PBEsol run on Ga2SiTe (I-42d) finished: formation energy = -0.1 eV/atom
r²SCAN run on LuYLa2O6 (P21/c), Eu-for-La substitution, substituted fraction x = 1/8 finished: substitution energy = 1.7 eV
HISS run on ordered K0.2Na0.8I (Immm), Cs-for-K substitution, substituted fraction x = 1/5 finished: calculated widest gap near the Fermi level = 4.968 eV, calculated gap between filled and empty levels = 4.968 eV
PBEsol run on Sr3P2 (P-3m1), neutral H interstitial, 30-atom supercell finished: largest shift of a host atom = 0.325 Å